DFT results

compound & symmetry & system & method & remark & result \\
\hline
CuAl2Se4 & I-42m & (101) surface, 19.1 Å film & r²SCAN+SOC & doubtful: it includes the strain energy of another functional's geometry & surface energy 0.6 J/m² \\
La$_2$N$_2$O$_3$Sc$_2$ & No. 8 & - & r2SCAN & - & energy of formation -2.7 eV per atom \\